r2SCAN run on ZrC (Fm-3m), B migration by the interstitial mechanism, at the highest saddle for diffusion in three dimensions, B next to 2 C finished: net Bader charge of boron = 1.18 e, Bader atomic volume of boron = 4.2 Å^3
r2SCAN run on Rh (Fm-3m, cubic), decohesion at a (111) layer of interstitial boron atoms, 4.0 B atoms/nm² (1 per 4 primitive in-plane cells), charge-neutral supercell, cleavage plane between atomic layers 2.19 Å apart, B in the crystal prior to cleavage (remark: r2SCAN probably overstates the clean faces' magnetism) finished: net Bader charge of boron = 0.33 e, minimum B-Rh distance = 2.026 Å
r²SCAN on r²SCAN+rVV10 geometries run on SiO2(101) (α-cristobalite, single SiOH: 4.9 nm⁻²), B atom (in BCl; bonded to Cl, and to 2 O of the surface) of the adsorbed product of the step O-H* + O-BCl2* → (O)2BCl* + HCl (earlier: BCl3 binds at O-H and loses Cl as HCl), 0.61 nm⁻² coverage (remark: the product may have lower forms) finished: ground-state partial charge on B from Bader analysis = 2.30 e, QTAIM charge of B in the presence of the core hole, including the hole's charge = 1.71 e, adsorbate Bader electron gain in the core-hole state (overstates charge transfer) = 0.85